{"compound": "H-capped Si(110) (one H per first-layer Si) functionalized with 2.4 F per nm² by displacement of H", "system": "recoil ejection of SiF from the surface, SiF recoiling as a unit along the outward normal, bound to the surface by 3 Si–Si bonds, its Si initially 1.31 Å below the uppermost atom, 1.25 nm² supercell at 0 K", "method": "r²SCAN", "remark": "this method missed its lab check on differences between elements' cohesive energies", "frozen-fragment dissociation energy for loss of neutral SiF [eV]": 6.61}
{"compound": "initially clean Mo(110) surface with F at a coverage of 14.3 × 10¹⁴ cm⁻²", "system": "recoil ejection of F from the surface, momentum imparted along the outward normal to the topmost atom, F, held to the surface by 2 F-Mo bonds, 0.84 nm² surface cell at 0 K", "method": "PBEsol on r2SCAN geometries", "remark": "the same calculation in r2SCAN missed its lab check on differences between elements' cohesive energies", "energy cost of removing a neutral fluorine atom with all atomic positions fixed [eV]": 5.45}